monoclinic C4H8Cl3NO (Cc) by r2SCAN+rVV10 → convex hull distance ΔE_hull 285 meV per atom, E_coh 3.92 eV/atom, ρ_calc 1.58 g/cm3
CsBa2(N3)5 (Pnma) by r2SCAN meta-GGA → CBM effective mass 1.20 mₑ
orthorhombic TiCr2La2BaO9 (Cmmm) by r2SCAN+U → average volume of barium atoms by Bader partitioning 20.1 Å3, average volume of lanthanum atoms by Bader partitioning 17.6 Å3, average volume of chromium atoms by Bader partitioning 7.2 Å3, average volume of titanium atoms by Bader partitioning 6.6 Å3, average volume of oxygen atoms by Bader partitioning 11.6 Å3
tetragonal InLaCa2O (P4/mmm) by r2SCAN meta-GGA → magnitude of e²qQ/h at the La site 20.3 MHz, maximum lanthanum nuclear quadrupole resonance (NQR) frequency 4.35 MHz, electric field gradient (EFG) V_zz at indium nuclei 2.94 ×10²¹ V/m², indium electric field gradient (EFG) asymmetry parameter 0.00, magnitude of e²qQ/h at the In site 54.9 MHz, maximum indium nuclear quadrupole resonance (NQR) frequency 9.15 MHz
orthorhombic InPdAgO4 (Imma) by r2SCAN meta-GGA → formation energy per atom -0.89 eV/atom
LaIn2SnTe4 (P2/m) by r2SCAN+rVV10 → ε_1 at 633 nm 13, imaginary part of the relative permittivity at 633 nm 19
trigonal Ca9Sb3N2 (P-3m1) by r2SCAN+rVV10 → shear modulus μ 38.6 GPa, Young's modulus of elasticity 92.3 GPa, Poisson's ratio σ 0.20, ρ_calc 3.61 g/cm3, bulk modulus of elasticity 50.6 GPa, A_U 0.23
CsLi2OsCl8 (P-1) by r2SCAN+rVV10 → CBM effective mass 37.00 mₑ
trigonal PtAg2I6 (P-31m) by r2SCAN+rVV10 → CBM effective mass 1.80 mₑ
cubic Ga2Pd6Sr3 (Im-3m) by r2SCAN meta-GGA → Bader partial charge averaged over Sr sites 1.29 e, Bader partial charge averaged over Pd sites -0.67 e, Bader partial charge averaged over Ga sites 0.17 e
Zn6Ga8Al (P-31m) by r2SCAN meta-GGA → plasma energy ħω_p 8.43 eV, rms electron group velocity at E_F 12.2 ×10⁵ m/s, electrical resistivity times electron MFP 8.92 ×10⁻¹⁶ Ω m², plasma frequency along the direction where it is lowest 7.61 eV, maximum plasma frequency 9.87 eV, figure of merit ρλ along the optimal transport axis 6.82 ×10⁻¹⁶ Ω m²
triclinic C12H12N4O3 (P-1) by HSE06 hybrid DFT → calculated minimum direct energy gap 2.91 eV, calculated band gap in the presence of spin-orbit coupling 2.86 eV
triclinic H3OVF6 (P-1) by HSE06 hybrid DFT → calculated minimum direct energy gap 5.04 eV, calculated band gap in the presence of spin-orbit coupling 5.03 eV
cubic NiFe7 (Im-3m) by r2SCAN+SOC → net spin magnetization 2.48 T
monoclinic U2Tl3RbS6 (C2/m) by r2SCAN+rVV10 → electron DOS mass m_de 9.5 mₑ, effective density of states in the conduction band at 300 K 7.4e+20 cm^-3, energy offset of the next same-spin conduction band 0.03 eV, hole mass 3.0 mₑ, DOS effective mass m*_DOS (holes) 3.7 mₑ, N_v at 300 K 1.8e+20 cm^-3
orthorhombic CoYSi2 (Cmcm) by r2SCAN meta-GGA → Bader partial charge averaged over Y sites 1.70 e, Bader partial charge averaged over Co sites -1.04 e, Bader partial charge averaged over Si sites -0.33 e
TlHoGeCl6 (P312) by HSE06 hybrid DFT (remark: 4f levels left out) → calculated minimum direct energy gap 4.79 eV, calculated band gap in the presence of spin-orbit coupling 4.39 eV, calculated minimum direct band gap with spin-orbit coupling 4.64 eV
monoclinic MnSrRbCl5 (C2/c) by r2SCAN+U+rVV10 → atomic volume 32.2 Å³ per atom
VCrAl (C2/m) by r2SCAN meta-GGA → m_e*[010] 1.3 mₑ, effective electron mass at 4° to the [10−1] direction 3.4 mₑ, effective electron mass at 21° to the ab-plane normal 4.9 mₑ
orthorhombic NiSr (Cmcm) by r2SCAN meta-GGA → net magnetization 0.00 μB per atom
monoclinic Mo6AgSe6 (C2/m) by r2SCAN+rVV10 → Ag-4d N(E_F) per eV per Ag atom 0.067, Mo-4d N(E_F) per eV per Mo atom 0.46, Se-4p N(E_F) per eV per Se atom 0.22
monoclinic C10H14N2O4Se (P2_1) by r2SCAN+rVV10 → average volume of carbon atoms by Bader partitioning 7.5 Å3, average volume of hydrogen atoms by Bader partitioning 5.3 Å3, average volume of oxygen atoms by Bader partitioning 16.3 Å3, average volume of nitrogen atoms by Bader partitioning 11.9 Å3, average volume of selenium atoms by Bader partitioning 30.6 Å3
tetragonal SnFe6V (P4/mmm) by r2SCAN meta-GGA → electric field gradient (EFG) V_zz at vanadium nuclei 0.52 ×10²¹ V/m², vanadium electric field gradient (EFG) asymmetry parameter 0.00, magnitude of e²qQ/h at the V site 0.654 MHz, maximum vanadium nuclear quadrupole resonance (NQR) frequency 0.140 MHz, electric field gradient (EFG) V_zz at tin nuclei 1.16 ×10²¹ V/m², tin electric field gradient (EFG) asymmetry parameter 0.00
hexagonal In4Zn3 (P6/mmm) by r2SCAN meta-GGA → formation energy per atom 0.07 eV/atom